| crystal | system | theory | remark | result |
|---|---|---|---|---|
| C–N bond scission of adsorbed CN to C* and N* on Ru(10-15) | - | RPBE//rev-vdW-DF2 | - | forward barrier Ea,fwd, referenced to the adsorbed reactant 1.39 eV |
| splitting of a free WBr₆ molecule into neutral WBr₅ and Br fragments | - | B2GP-PLYP-D3(BJ)//ωB97X-D3(BJ) | not checked against measurements | BDE(0 K) 1.69 eV |
| hydroxylated m-ZrO₂(-111) with 4.5 bridging OH/nm² | reaction O-H* + Zr(NMe2)4 → O-Zr(NMe2)3* + HNMe2 (Zr(NMe2)4 = tetrakis(dimethylamido)zirconium), 1.33 nm² cell | r2SCAN+rVV10 | this method missed its lab check on barriers; a lower path may exist; includes a rearrangement of the surface | transition-state energy relative to the adsorbed state 0.49 eV |
| reaction Rh(C2H4)2(acac)(g) + 3 H2O(g) → Rh(s) + 2 C2H4(g) + 5 CO(g) + 13/2 H2(g) | acac: acetylacetonate | r2SCAN+rVV10//rev-vdW-DF2 | this method missed its lab check, putting depositions too far uphill | ΔE_rxn (electronic) 9.44 eV; Gibbs reaction energy at 200 °C, all gases at 1 bar each 1.52 eV; Gibbs reaction energy at 300 °C, all gases at 1 bar each 0.21 eV; Gibbs reaction energy at 400 °C, all gases at 1 bar each -1.10 eV |